orthorhombic As1 N1 O1 in I2₁2₁2₁, No. 24, at the lattice parameters of PNO / r2SCAN+D3(BJ) / calculated direct gap Eg,dir: 4.157 eV
tetragonal O3 S1 Zn4 in I4̄2m, No. 121, uniaxial strain ∥ [110]: -1.6% / r2SCAN meta-GGA / calculated direct gap Eg,dir: 1.282 eV
Mg2LuSbO6 in R3 / WC / calculated direct gap Eg,dir: 3.397 eV
C18H16O4S2 in P21/c, at 2 GPa / HLE16 / calculated direct gap Eg,dir: 2.810 eV
Ruddlesden-Popper barium orthostannate in I4/mmm, No. 139, shear strain of +1.5% between the [110] and [001] directions / DSH / calculated direct gap Eg,dir: 5.974 eV
rhombohedral S in R-3, -0.75% biaxial strain in the (11-20) plane / GW (G₀W₀@PBEsol) / calculated direct gap Eg,dir: 3.877 eV / median of the optical transition energies: 7.865 eV
trigonal Mg3 S1 Se2 in P3m1, No. 156 / HSE06 hybrid DFT / calculated direct gap Eg,dir: 3.750 eV / harmonic average of the effective mass of holes over crystal directions: 0.795 m₀
monoclinic Ag3 C6 K2 Na1 in C2/m, No. 12 / GW (G₀W₀@HSE06) / calculated direct gap Eg,dir: 4.450 eV